Simulation summary

- low-density amorphous InGaZnO4 (5.24 g/cm³), O atom (bonded to 1 In and 2 Ga at 1.86 to 2.24 Å), pristine, quenched model 2: HSE06 on r2SCAN geometries (remark: such values missed their lab check; a learned potential made the glass) oxygen-17 quadrupolar coupling C_Q 4.19 MHz